DFT results

Formula	Case	Method	Remark	Result
aqueous-phase Si–H bond scission by H3PO4 in the native silicon oxide model cluster Si(OSiH3)3-H	3 additional explicit water molecules, 1 M etchant, associative mechanism	ωB97M-V/C-PCM//B3LYP-D4	this method missed its lab check; in ωB97M-V/SMD it lies below a neighboring minimum, so is no barrier from that side	Gibbs energy of the first transition state relative to the separated reactants (Si-O forms and H transfer, 25 °C) 65.4 kJ/mol
Si-Si oxidation in Si(GeH3)(SiH3)(OH)-SiH3 (SiGe model cluster) by H2O2(aq)	3 more waters included explicitly, 1 mol dm⁻³ etchant, oxidation proceeds stepwise	ωB97M-V/C-PCM//B3LYP-D4	this method missed its lab check; in ωB97M-V/SMD it lies below a neighboring minimum, so is no barrier from that side	Gibbs energy of the first transition state relative to the separated reactants (Si-O forms and H transfer, 25 °C) 72.0 kJ/mol
aq. HO2⁻ oxidation of SiH2F-SiH3 (Si-Si bond, Si cluster model)	3 more waters included explicitly, 1 mol dm⁻³ etchant, oxidation proceeds stepwise	DLPNO-CCSD(T)/CBS//B3LYP-D4 plus ωB97M-V/SMD solvation	this method missed its lab check; no saddle was found, so a constrained structure stands in for it; in ωB97M-V/SMD it lies below a neighboring minimum, so is no barrier from that side	Gibbs energy of the first transition state relative to the separated reactants (Si-O forms, 25 °C) 16.0 kJ/mol
the aqueous cleavage of the Ge-Ge bond of GeH(OH)2-GeH3 (a cluster model of germanium) by HF	3 further explicit waters, etchant at 1 mol/L, associative path	r2SCAN-D4/SMD//B3LYP-D4	this method missed its lab check; in ωB97M-V/SMD it lies below a neighboring minimum, so is no barrier from that side	Gibbs energy of the first transition state relative to the separated reactants (Ge-F forms and 2 H transfers, 25 °C) 43.7 kJ/mol; Gibbs energy of the third transition state relative to the separated reactants (H transfer, 25 °C) 114.4 kJ/mol
Ge–Si hydrolysis (cluster: Ge(SiH3)(OH)2-SiH3, model for: SiGe, reagent and solvent: water)	neat H₂O, associative path, 3 added explicit H₂O	ωB97M-V/SMD//B3LYP-D4	this method missed its lab check; in ωB97M-V/SMD it lies below a neighboring minimum, so is no barrier from that side	Gibbs energy of the first transition state relative to the separated reactants (Ge-O forms and 2 H transfers, 25 °C) 99.3 kJ/mol; Gibbs energy of the third transition state relative to the separated reactants (2 H transfers, 25 °C) 149.0 kJ/mol
splitting in aqueous solution, by the F⁻ anion with the NH4⁺ cation, of the Si–N bond in the SiF3-N(SiH3)2 cluster used to model silicon nitride	3 more waters included explicitly, 1 mol dm⁻³ etchant with its components already associated, proceeds associatively	ωB97M-V/SMD//B3LYP-D4	this method missed its lab check; no saddle was found, so a constrained structure stands in for it; in ωB97M-V/SMD it lies below a neighboring minimum, so is no barrier from that side	Gibbs energy of the first transition state relative to the separated reactants (Si-F forms, 25 °C) 26.3 kJ/mol
aqueous cleavage of the Si-O bond of Si(OSiH3)2(SiH3)-OSiH3 (a cluster model of silicon's native oxide) by F⁻	3 additional explicit water molecules, 1 M etchant, associative mechanism	ωB97M-V/C-PCM//B3LYP-D4	this method missed its lab check; in ωB97M-V/SMD it lies below a neighboring minimum, so is no barrier from that side	Gibbs energy of the first transition state relative to the separated reactants (Si-F forms, 25 °C) 35.1 kJ/mol
reaction of OH⁻ with Ge(OSiH3)3-SiH3 in water, breaking the Ge–Si bond (cluster model of native-oxide-covered SiGe)	3 additional explicit water molecules, 1 M etchant, associative mechanism	ωB97M-V/SMD//B3LYP-D4	this method missed its lab check; in ωB97M-V/SMD it lies below a neighboring minimum, so is no barrier from that side	Gibbs energy of the first transition state relative to the separated reactants (Ge-O forms and H transfer, 25 °C) 33.5 kJ/mol
Ge–Ge bond scission by OH⁻ in water for the germanium model cluster GeH(GeH3)2–GeH3	microsolvated by 3 additional H2O, c(etchant) = 1 mol/L, direct path without an adduct	ωB97M-V/C-PCM//B3LYP-D4	this method missed its lab check; no saddle was found, so a constrained structure stands in for it; in ωB97M-V/SMD it lies below a neighboring minimum, so is no barrier from that side	Gibbs energy of the first transition state relative to the separated reactants (Ge-O forms and Ge-Ge breaks, 25 °C) 85.7 kJ/mol
attack of an F⁻ ion on GeH(GeH3)F–H (a cluster mimicking germanium) with Ge–H bond cleavage under aqueous conditions	3 additional explicit water molecules, 1 M etchant, associative mechanism	ωB97M-V/C-PCM//B3LYP-D4	this method missed its lab check; no saddle was found, so a constrained structure stands in for it; in ωB97M-V/SMD it lies below a neighboring minimum, so is no barrier from that side	Gibbs energy of the first transition state relative to the separated reactants (Ge-F forms, 25 °C) 42.0 kJ/mol
combined attack of HF and H3O⁺ in water that cleaves the Ge–N bond of the oxidized germanium nitride surface model Ge(OH)3-NH2	3 more waters included explicitly, 1 mol dm⁻³ etchant with its components already associated, proceeds associatively	r2SCAN-D4/SMD//B3LYP-D4	this method missed its lab check; in ωB97M-V/SMD it lies below a neighboring minimum, so is no barrier from that side	Gibbs energy of the first transition state relative to the separated reactants (Ge-F forms and H transfer, 25 °C) -23.0 kJ/mol
water-induced Si–O bond scission in the SiGe-oxide model cluster Si(OH)3-OGe(OH)3 in aqueous media	neat H₂O, associative path, 3 added explicit H₂O	r2SCAN-D4/SMD//B3LYP-D4	this method missed its lab check; in ωB97M-V/SMD it lies below a neighboring minimum, so is no barrier from that side	Gibbs energy of the first transition state relative to the separated reactants (Si-O forms, 25 °C) 47.1 kJ/mol; Gibbs energy of the third transition state relative to the separated reactants (H transfer, 25 °C) 54.9 kJ/mol; Gibbs energy of the fourth transition state relative to the separated reactants (Si-O breaks, 25 °C) 56.4 kJ/mol
aq. H2O2 oxidation of GeH(GeH3)(SiH3)-SiH3 (Ge-Si bond, SiGe cluster model)	3 more waters included explicitly, 1 mol dm⁻³ etchant, oxidation proceeds stepwise	r2SCAN-D4/SMD//B3LYP-D4	this method missed its lab check; no saddle was found, so a constrained structure stands in for it	Gibbs energy of the first transition state relative to the separated reactants (Si-O forms, Ge-Si breaks and 2 H transfers, 25 °C) 106.5 kJ/mol
Si-F bond cleavage in SiH(SiH3)2-F (cluster model of halogen-etched Si) by aqueous OH⁻	3 additional explicit water molecules, 1 M etchant, associative mechanism	PBE0-D3(BJ)/SMD//B3LYP-D4	this method missed its lab check; in ωB97M-V/SMD it lies below a neighboring minimum, so is no barrier from that side	Gibbs energy of the first transition state relative to the separated reactants (Si-O forms and 2 H transfers, 25 °C) 33.1 kJ/mol
aqueous cleavage of the Si-H bond of Si-H at a corner of a ten-atom cage cut from silicon and capped with H, as on a (111) face (a cluster model of silicon) by water	neat H₂O, associative path, 3 added explicit H₂O	PBE0-D3(BJ)/SMD//B3LYP-D4	this method missed its lab check; in ωB97M-V/SMD it lies below a neighboring minimum, so is no barrier from that side	Gibbs energy of the first transition state relative to the separated reactants (Si-O forms and 2 H transfers, 25 °C) 106.2 kJ/mol
aqueous cleavage of the Si-O bond of Si(OSi(OH)3)2F-OSi(OH)3 (a cluster model of SiO2) by F⁻	3 additional explicit water molecules, 1 M etchant, associative mechanism	LC-ωPBE-D3(BJ)/SMD//B3LYP-D4	this method missed its lab check; in ωB97M-V/SMD it lies below a neighboring minimum, so is no barrier from that side	Gibbs energy of the first transition state relative to the separated reactants (Si-F forms, 25 °C) 25.3 kJ/mol